DFT results

With DFT-r2SCAN, we obtain for orthorhombic La₂Pd₃As in Fmmm an Im ε_inter at ħω = 0.5 eV of 41, an Im ε_inter at ħω = 0.75 eV of 29, an Im ε_inter at ħω = 1 eV of 25, an Im ε_inter at ħω = 1.25 eV of 27, an Im ε_inter at ħω = 1.5 eV of 21 and an Im ε_inter at ħω = 2 eV of 16.

Calculations on rhombohedral ScPt₂Zn₂Ga₂ in R3̄m with DFT-r2SCAN yield an Im ε_inter at ħω = 0.5 eV of 57, an Im ε_inter at ħω = 0.75 eV of 41, an Im ε_inter at ħω = 1 eV of 29, an Im ε_inter at ħω = 1.25 eV of 20, an Im ε_inter at ħω = 1.5 eV of 15 and an Im ε_inter at ħω = 2 eV of 16.

With DFT-r2SCAN, we obtain for La3Pd4Sb4 in Immm an Im ε_inter at ħω = 0.5 eV of 38, an Im ε_inter at ħω = 0.75 eV of 30, an Im ε_inter at ħω = 1 eV of 25, an Im ε_inter at ħω = 1.25 eV of 19, an Im ε_inter at ħω = 1.5 eV of 15 and an Im ε_inter at ħω = 2 eV of 14.

Calculations on Mg3In5 in I4/mmm with DFT-r2SCAN yield an Im ε_inter at ħω = 0.5 eV of 157, an Im ε_inter at ħω = 0.75 eV of 69, an Im ε_inter at ħω = 1 eV of 69, an Im ε_inter at ħω = 1.25 eV of 33, an Im ε_inter at ħω = 1.5 eV of 25 and an Im ε_inter at ħω = 2 eV of 20.

Calculations on tetragonal ZrCo₂Cu in P4/mmm with DFT-r2SCAN yield an Im ε_inter at ħω = 3 eV of 29 and an Im ε_inter at ħω = 5 eV of 8.9.

With DFT-r2SCAN, we obtain for Ti2RuS4 in C2/m an Im ε_inter at ħω = 0.5 eV of 46, an Im ε_inter at ħω = 0.75 eV of 38, an Im ε_inter at ħω = 1 eV of 26, an Im ε_inter at ħω = 1.25 eV of 22, an Im ε_inter at ħω = 1.5 eV of 15 and an Im ε_inter at ħω = 2 eV of 12.

With DFT-r2SCAN, we obtain for Cu2PdSn in Pmmn an Im ε_inter at ħω = 0.5 eV of 56, an Im ε_inter at ħω = 0.75 eV of 31, an Im ε_inter at ħω = 1 eV of 20, an Im ε_inter at ħω = 1.25 eV of 12, an Im ε_inter at ħω = 1.5 eV of 9.3 and an Im ε_inter at ħω = 2 eV of 5.3.

Calculations on orthorhombic La₃Cu₂Ga in Cmmm with DFT-r2SCAN yield an Im ε_inter at ħω = 0.5 eV of 77, an Im ε_inter at ħω = 0.75 eV of 47, an Im ε_inter at ħω = 1 eV of 32, an Im ε_inter at ħω = 1.25 eV of 27, an Im ε_inter at ħω = 1.5 eV of 24 and an Im ε_inter at ħω = 2 eV of 19.